We ran DFT (LDA) on Ge2Al2Te5 (P-3m1) (remark: doubtful) and found that its density of states N(E) averaged over approximately EF ± 0.2 eV is 0.142 states/eV per atom.